DFT results

compound & space group & system & method & remark & result \\
\hline
InPdCa & P31m & substitutional Pt impurity at the Pd site (PtPd) (next to 3 Ca and 6 In), 1 in 9 & optB88-vdW & - & DOS within ~0.4 eV of E_F 0.496 states/eV per atom \\
NbAu2 & I4/mmm & neutral Nb-on-Au antisite, 27-atom cell & PBEsol & - & DOS within ~0.4 eV of E_F 0.664 states/eV per atom \\
RhPt₂CeB & P4/mmm & - & PBEsol+SOC & doubtful: the average over energy may be far from the value at the Fermi level itself, and can even change the other way & DOS within ~0.4 eV of E_F 1.892 states/eV per atom \\
Sn₂Pd₆P & P31m & - & PBEsol & - & DOS within ~0.4 eV of E_F 0.264 states/eV per atom \\
Al₈Ga₃La₃ & Immm & - & SG4 & - & DOS within ~0.4 eV of E_F 0.360 states/eV per atom \\
Mn2Fe5Co & I4/mmm & - & r2SCAN & - & DOS within ~0.4 eV of E_F 0.797 states/eV per atom; spin polarisation near the Fermi level -61.87 %; maximum atom-resolved spin moment 3.349 μ_B \\
BiPtBa & P6̄m2 & neutral Pt on the Bi site (PtBi), 24-atom cell & PBEsol & - & DOS within ~0.4 eV of E_F 0.645 states/eV per atom \\
IrMgNa₂O₄ & P2/m & substitutional Cl impurity at the O site (ClO) (6-fold site), 1 in 16 & optPBE-vdW & - & DOS within ~0.4 eV of E_F 0.428 states/eV per atom; spin polarisation near the Fermi level -20.84 %; total magnetization of the cell 2.022 μ_B; maximum atom-resolved spin moment 0.430 μ_B \\
Al₄Ti₈C₃N & P2/m & neutral Al vacancy defect (VAl) (site 2 of 2), 32-atom cell & HSE06 & - & DOS within ~0.4 eV of E_F 0.376 states/eV per atom \\
NbIrCo4 & F-43m & neutral C interstitial, 24-atom cell & r2SCAN & - & DOS within ~0.4 eV of E_F 0.886 states/eV per atom; spin polarisation near the Fermi level -51.32 %; total magnetization of the cell 28.27 μ_B; maximum atom-resolved spin moment 1.967 μ_B \\
Ti₂OF₅ & Imm2 & substitutional N impurity at the O site (NO), 1 in 4 & r2SCAN & - & DOS within ~0.4 eV of E_F 0.321 states/eV per atom; spin polarisation near the Fermi level 81.51 %; total magnetization of the cell 3 μ_B; maximum atom-resolved spin moment 0.406 μ_B \\
TaZrC₂ & P3m1 & neutral Zr vacancy defect (VZr) (site 2 of 3), 36-atom cell & vdW-DF-cx & - & DOS within ~0.4 eV of E_F 0.286 states/eV per atom \\